PBEsol predicts that BaYSe<sub>2</sub>F (P4/mmm) (-3% equibiaxial strain in (001), other strain components zero) has a lowest optical phonon at the zone centre (negative if imaginary) of 29.56 cm⁻¹, a mean electronic relative permittivity of 6.028, a long-wavelength refractive index (mean over directions) of 2.455 and a birefringence (extraordinary less ordinary index) of -0.414.
PBEsol gives VRh (Pm-3m) (on the lattice of VCo) a net magnetic moment of 0.65 μB/atom.
r²SCANh predicts that PbCaF<sub>4</sub> (I4<sub>1</sub>/amd) has a computed band gap of 5.93 eV.
HISS predicts that AgCuIn2S4 (I-42m) has a computed band gap of 1.73 eV.